First-principles data

Q: What does hybrid DFT (HSE06) give for interstitial H near the interface of fully strained Si0.75Ge0.25 on Si(001) (1.3 Å into the Si0.75Ge0.25 from interface 1, bonded to 2 Si at charge +1, bonded to 1 Si at charge -1) (remark: one site in one model; a metastable level; its depth differs with its charge; this method missed its lab check; includes rebonding)?
A: The vertical charge transition level above the Si0.75Ge0.25 VBM (charge +1 → 0) is 0.75 eV, the E_rel (q: +1 → 0, after the vertical transition) is 0.06 eV, the vertical charge transition level above the Si0.75Ge0.25 VBM (charge 0 → +1) is 0.65 eV, the E_rel (q: 0 → +1, after the vertical transition) is 0.04 eV and the mass-weighted displacement ΔQ between charge states +1 and 0 is 7.5 amu^½ Å.